Q: What does B3LYP-D4/C-PCM with no outer waters give for [MoO2(H3SiO4)2(OH)]⁻ dissolved in water (trigonal bipyramidal, singlet, ligand bound by 2 O, protonated at O ×6; ligand, in any protonation state: silicate)?
A: The shortest bond length from Mo to the ligand's O is 1.975 Å, the longest bond length from Mo to the ligand's O is 2.000 Å, the shortest bond length from Mo to oxo is 1.709 Å, the longest bond length from Mo to oxo is 1.722 Å and the bond length from Mo to hydroxide is 1.951 Å.